an O vacancy near the interface of amorphous La2O3 on amorphous SiO2, 2.4 Å into the amorphous La2O3 from interface 1, at a site bonded to 3 La | hybrid DFT (HSE06) (remark: one site in one model; the glass itself may hold the carrier; a lower electronic state wasn't relaxed; not converged with the cell's size; a broken-symmetry spin state; this method missed its lab check; includes rebonding) | Franck–Condon (vertical) transition level from charge -2 to -1, above E_v of a-La2O3: 4.01 eV | Franck-Condon relaxation energy in charge state -1 after the vertical transition from -2: 0.65 eV | mass-weighted structural difference between the equilibrium geometries in charge states -1 and -2: 5.0 amu^½ Å